Calculated properties

At the DFT (PBEsol) level, Sn randomly substituted for W in W [Im-3m] (6.0 for every 100 atomic sites of the perfect crystal) shows a typical distance from Sn to the nearest Sn of 3.30 Å, a typical distance from Sn to the nearest W of 2.76 Å and a typical distance from W to the nearest W of 2.68 Å.